Calculated properties

CoPtNi2Si4 in Amm2, Amm2 order with 50% unlike pairs
functional: HISS
computed band gap: 0.00 eV

δ-AuSn
functional: HSEsol
computed band gap: 0.00 eV
measured: band gap 0 eV (B8_1, a metal, no gap)

BaIn6Si2 in P4/mmm, on the lattice of BaIn6Al2
functional: r²SCAN+SOC
computed band gap: 0.00 eV

ZrCuAl in Imma, -1.5% uniaxial strain along [010]
functional: DFT-PBEsol
computed band gap: 0.00 eV

Ta4Ru2NiPdSn4 in I-4
functional: DFT-HSE06
computed band gap: 0.86 eV

SrPtAg4 in P-6m2
functional: DFT (LDA)
computed band gap: 0.00 eV

NiAs-type ScTe in P63/mmc, -1.5% biaxial strain in the (10-10) plane
functional: LAK
computed band gap: 0.00 eV

CaPdSi3 in Cmmm, on the lattice of CaNiSi3
functional: DFT-HSE06
computed band gap: 0.00 eV

N2O in Pnma, at 2 GPa
functional: rev-vdW-DF2
computed band gap: 5.48 eV

RaMnWO6 in P312, at 6 GPa
functional: BEEF-vdW
computed band gap: 1.68 eV

SrPtH4 in Immm, +3.38% shear strain between [001] and [100]
functional: HISS
computed band gap: 2.86 eV

Ta2AgO6 in P-1, on the lattice of V2AgO6
functional: TM
remark: doubtful: a missing or small moment may come from starting with too little spin, or none
computed band gap: 0.00 eV